First-principles data

| compound | symmetry | case | theory | remark | result |
|---|---|---|---|---|---|
| ZnHgWO4 | Cc | - | DFT (PBEsol) | - | CBM effective mass 0.65 m0 |
| Mg3CdPt4In4 | P-43m | - | PET-OMAD-S (machine-learned potential) | - | polycrystalline transverse sound velocity 1.492 km/s; Debye temperature from elastic wave velocities 182.1 K |
| Mg4SO3 | Amm2 | - | DFT (PBEsol) | - | ε_s 7 |
| Li2YScSe3S | Pm | - | EV93 | - | reciprocal of the direction-averaged inverse hole effective mass 0.589 m0 |
| Zr5Mo | C2/m | +2.4% biaxial strain in the (001) plane, other dimensions held | PET-OMat-S (machine-learned potential) | - | strain energy E_s 14.58 meV per atom; avg. in-plane stress (+ = tension) 4.316 GPa |
| MnNiPdO6 | P312 | - | B3LYP | - | net magnetic moment μ 0.3 μB/atom |
| In2Al2PSb3 | P3m1 | - | r2SCAN meta-GGA | - | a-axis length 4.375 Å; lattice parameter c 14.40 Å; volumetric mass density 4.731 g/cm3; mean NN distance 2.608 Å |
| Ti4CO | P2/m | lattice parameters set to Zr4CO values | r2SCAN meta-GGA | - | calculated band gap 0.0 eV |
| Li2AgGa3O6 | C2/m | - | DFT (PBEsol) | - | average volume per atom 11 A^3/atom |
| KTlPb2Br6 | R3 | - | DFT (PBEsol) | without LO-TO splitting | maximum zone-center phonon frequency (no LO-TO splitting) 147 cm-1 |
| L12 FePd3 | - | - | DFT-LDA | doubtful | Fermi-surface average of v_F 2.452 10⁵ m/s |
| Zn2GeTe4 | I-42m | -1.5% [100] uniaxial strain | HSE06 hybrid DFT | - | lowest optical-branch frequency at the BZ center (negative for an imaginary mode) 55.34 cm-1 |
| Zn3CdO2S2 | C2 | under biaxial strain of +3% in the (001) plane, other dimensions fixed | HSE03 | - | calculated band gap 1.7 eV |
| Ga3AlPAs3 | P3m1 | -1% (0001) biaxial strain | PET-OMat-S+D3(BJ) (machine-learned potential) | without LO-TO splitting | maximum zone-center phonon frequency (no LO-TO splitting) 382 cm-1 |
| VInO3 | R-3 | - | MS-B86bl | - | net magnetic moment μ 0.4 μB/atom |
| Sn2H3Br | Cmcm | - | r2SCAN+rVV10 | - | formation energy from the elements 0.0 eV per atom |